Simulation summary

formula  space group  system  method  remark  formation energy [eV]
AgVF₆  R-3, no. 148  neutral F vacancy, 32-atom host supercell, chemical potentials taken from the elemental phases  WC  doubtful: it includes the strain energy of another functional's geometry  2.93